Simulation summary

We ran OFR2 on a neutral Au antisite on the Ni site in ScNi4Au (F-43m) (periodic cell with 24 atoms) and found that its DOS near EF (about ±0.4 eV) is 0.962 states/eV per atom. When a neutral Zn antisite on the Au site in Ni2AuZn (P4/mmm) (periodic cell with 32 atoms) is calculated with LDA, the DOS near EF (about ±0.4 eV) is 1.125 states/eV per atom, the spin polarisation in the vicinity of the Fermi level is -1.98 %, the total spin magnetic moment of the cell is 0.273 Bohr magnetons and the largest atomic spin magnetic moment is 0.020 Bohr magnetons. When a Ni-on-Rh substitution in ScHfRhZn (F-43m) (substituted fraction x = 1/8) is calculated with HSE, the DOS near EF (about ±0.4 eV) is 0.436 states/eV per atom. We ran r²SCAN-L on a neutral In antisite on the Sb site in InAu2Sb (P-6m2) (periodic cell with 32 atoms) and found that its DOS near EF (about ±0.4 eV) is 0.327 states/eV per atom.